1. corundum (Al2O3), Ge_Al-V_O pair, charge -2, spin 1/2, about C1 symmetry, nucleus: O with 4 Al at 1.86 to 1.96 Å, 3.0 Å from the atom with the most spin: DFT-HSE06 oxygen-17 hyperfine interaction tensor eigenvalue closest to zero -21.2 MHz, principal component of A(¹⁷O) with the second-largest magnitude -21.3 MHz, ¹⁷O A-tensor eigenvalue of largest magnitude -28.2 MHz, core contribution to the ¹⁷O Fermi contact term 1.35 MHz
2. α-quartz SiO2 [#154], Mg_Si-N_O pair, charge +1, spin 1, about C1 symmetry, nucleus: O with 2 Si at 1.60 to 1.64 Å, 2.82 Å from the atom with the most spin: DFT-HSE06 oxygen-17 hyperfine interaction tensor eigenvalue closest to zero -2.78 MHz, principal component of A(¹⁷O) with the second-largest magnitude -3.09 MHz, ¹⁷O A-tensor eigenvalue of largest magnitude -5.36 MHz, core contribution to the ¹⁷O Fermi contact term 0.43 MHz
3. HfZrO4 [Pc], Ga on Hf's site, polar orthorhombic phase, Hf and Zr in alternate (001) planes, charge +1, spin 1, about C1 symmetry, nucleus: O with 2 Hf at 2.09 to 2.19 Å, 1 Zr at 2.24 Å and 1 O at 2.26 Å, 5.03 Å from the atom with the most spin: DFT-HSE06 (remark: a lower, rearranged state exists) oxygen-17 hyperfine interaction tensor eigenvalue closest to zero 0.24 MHz, principal component of A(¹⁷O) with the second-largest magnitude 0.88 MHz, ¹⁷O A-tensor eigenvalue of largest magnitude -90.6 MHz, core contribution to the ¹⁷O Fermi contact term 26.1 MHz
4. monoclinic HfO2 [P21/c], La on Hf's site next to a vacancy of O, charge 0, spin 1/2, on the O site with 3 Hf at a mean 2.08 Å, about C1 symmetry, nucleus: O with 3 Hf at 2.08 to 2.13 Å and 1 La at 3.13 Å, 2.13 Å from the atom with the most spin: DFT-HSE06 oxygen-17 hyperfine interaction tensor eigenvalue closest to zero -5.70 MHz, principal component of A(¹⁷O) with the second-largest magnitude -5.86 MHz, ¹⁷O A-tensor eigenvalue of largest magnitude -12.2 MHz, core contribution to the ¹⁷O Fermi contact term 1.38 MHz
5. cubic In2O3, O_i-O_i pair, charge +1, spin 1/2, about C1 symmetry, nucleus: O with 1 O at 1.33 Å and 2 In at 2.20 to 2.31 Å, part of the defect and with the most spin: DFT-HSE06 oxygen-17 hyperfine interaction tensor eigenvalue closest to zero 49.0 MHz, principal component of A(¹⁷O) with the second-largest magnitude 51.6 MHz, ¹⁷O A-tensor eigenvalue of largest magnitude -251 MHz, core contribution to the ¹⁷O Fermi contact term 84.0 MHz
6. ZnGaInO4 [#10], N_O-V_Zn pair, Ga and Zn ordered in rows, charge -2, spin 1/2, on the O site with 2 Ga and 2 Zn at a mean 2.03 Å, about Cs symmetry, nucleus: O with 1 Ga at 2.06 Å and 3 In at 2.18 to 2.20 Å, 2.79 Å from the atom with the most spin, mean of 2 alike: DFT-HSE06 oxygen-17 hyperfine interaction tensor eigenvalue closest to zero -4.81 MHz, principal component of A(¹⁷O) with the second-largest magnitude -5.11 MHz, ¹⁷O A-tensor eigenvalue of largest magnitude -16.9 MHz, core contribution to the ¹⁷O Fermi contact term 2.91 MHz
7. 4H-SiC, O_i-O_i pair, 4H polytype, charge +1, spin 1/2, about Cs symmetry, nucleus: O with 1 C at 1.42 Å and 1 Si at 1.58 Å, part of the defect, 2.27 Å from the atom with the most spin: DFT-HSE06 (remark: this charge is never the stable one) oxygen-17 hyperfine interaction tensor eigenvalue closest to zero -50.2 MHz, principal component of A(¹⁷O) with the second-largest magnitude -50.7 MHz, ¹⁷O A-tensor eigenvalue of largest magnitude -65.6 MHz, core contribution to the ¹⁷O Fermi contact term 3.04 MHz
8. monoclinic ZrO2 [P21/c], As on Zr's site, charge -2, spin 1/2, about C1 symmetry, nucleus: O with 2 Zr at 1.97 to 1.98 Å, 2.61 Å from the atom with the most spin: DFT-HSE06 (remark: this charge is never the stable one) oxygen-17 hyperfine interaction tensor eigenvalue closest to zero -27.5 MHz, principal component of A(¹⁷O) with the second-largest magnitude -27.7 MHz, ¹⁷O A-tensor eigenvalue of largest magnitude -40.9 MHz, core contribution to the ¹⁷O Fermi contact term 3.12 MHz
9. rutile (TiO2), point defect Fe_Ti, charge +1, spin 3/2, about C2v symmetry, nucleus: O with 2 Ti at 1.91 Å and 1 Fe at 2.04 Å, 2.04 Å from the atom with the most spin: DFT-HSE06 (remark: this charge is never the stable one; the ground state is unsure) oxygen-17 hyperfine interaction tensor eigenvalue closest to zero -0.40 MHz, principal component of A(¹⁷O) with the second-largest magnitude -2.19 MHz, ¹⁷O A-tensor eigenvalue of largest magnitude -3.11 MHz, core contribution to the ¹⁷O Fermi contact term -0.80 MHz
10. zincite (ZnO), point defect Co_Zn, charge +1, spin 2, about Cs symmetry, nucleus: O with 4 Zn at 1.95 to 1.98 Å, 4.96 Å from the atom with the most spin, mean of 6 alike: DFT-HSE06 oxygen-17 hyperfine interaction tensor eigenvalue closest to zero -0.09 MHz, principal component of A(¹⁷O) with the second-largest magnitude -0.11 MHz, ¹⁷O A-tensor eigenvalue of largest magnitude -0.75 MHz, core contribution to the ¹⁷O Fermi contact term 0.11 MHz
11. HfSiO4 [I41/amd], vacancy of O next to a vacancy of O, charge +1, spin 1/2, about C2v symmetry, nucleus: O with 1 Si at 1.63 Å and 2 Hf at 2.03 to 2.28 Å, 5.48 Å from the atom with the most spin, mean of 2 alike: DFT-HSE06 oxygen-17 hyperfine interaction tensor eigenvalue closest to zero -5.79 MHz, principal component of A(¹⁷O) with the second-largest magnitude -5.88 MHz, ¹⁷O A-tensor eigenvalue of largest magnitude -7.31 MHz, core contribution to the ¹⁷O Fermi contact term 0.18 MHz
12. β-Ga2O3 [C2/m], N on O's site next to N on O's site, charge -1, spin 1/2, on the O site with 3 Ga at a mean 1.87 Å and the O site with 3 Ga at a mean 1.87 Å, about C2h symmetry, nucleus: O with 3 Ga at 1.82 to 1.94 Å, 3.07 Å from the atom with the most spin, mean of 4 alike: DFT-HSE06 (remark: this charge is never the stable one) oxygen-17 hyperfine interaction tensor eigenvalue closest to zero 0.97 MHz, principal component of A(¹⁷O) with the second-largest magnitude 1.05 MHz, ¹⁷O A-tensor eigenvalue of largest magnitude 1.32 MHz, core contribution to the ¹⁷O Fermi contact term -0.07 MHz
13. A-La2O3, V_O-V_O pair, charge +1, spin 1/2, on the O site with 6 La at a mean 2.73 Å and the O site with 4 La at a mean 2.39 Å, about Cs symmetry, nucleus: O with 6 La at 2.59 to 2.82 Å, 2.59 Å from the atom with the most spin: DFT-HSE06 oxygen-17 hyperfine interaction tensor eigenvalue closest to zero -4.70 MHz, principal component of A(¹⁷O) with the second-largest magnitude -4.71 MHz, ¹⁷O A-tensor eigenvalue of largest magnitude -7.70 MHz, core contribution to the ¹⁷O Fermi contact term 0.71 MHz
14. C-type Y2O3, point defect F_O, charge 0, spin 1/2, about C1 symmetry, nucleus: O with 4 Y at 2.21 to 2.29 Å, 2.21 Å from the atom with the most spin: DFT-HSE06 (remark: this charge is never the stable one) oxygen-17 hyperfine interaction tensor eigenvalue closest to zero -9.07 MHz, principal component of A(¹⁷O) with the second-largest magnitude -9.51 MHz, ¹⁷O A-tensor eigenvalue of largest magnitude -19.9 MHz, core contribution to the ¹⁷O Fermi contact term 2.10 MHz
15. argutite (GeO2), point defect V_O, charge +1, spin 1/2, about C2v symmetry, nucleus: O with 3 Ge at 1.88 to 1.91 Å, 1.88 Å from the atom with the most spin, mean of 2 alike: DFT-HSE06 (remark: this charge is never the stable one) oxygen-17 hyperfine interaction tensor eigenvalue closest to zero -20.9 MHz, principal component of A(¹⁷O) with the second-largest magnitude -21.0 MHz, ¹⁷O A-tensor eigenvalue of largest magnitude -32.1 MHz, core contribution to the ¹⁷O Fermi contact term 2.51 MHz